First-principles data

monoclinic ordered Si0.5Ge2.5N4 (#6), biaxially strained by +3% in the (001) plane by r2SCAN meta-GGA => V/N 12.4 Å³/atom
tetragonal PtRuBe2 (#123) by DFT (PBEsol) => calculated Eg 0.00 eV